{"formula": "orthorhombic Cu3Er2RbS5", "sg": "#63", "xc": "r²SCAN", "bulk/shear modulus ratio": 1.67, "longitudinal wave speed c_L [km/s]": 4.39, "v_t [km/s]": 2.53, "average sound velocity [km/s]": 2.81, "Debye temperature [K]": 308, "minimum phonon thermal conductivity [W m⁻¹ K⁻¹]": 0.71}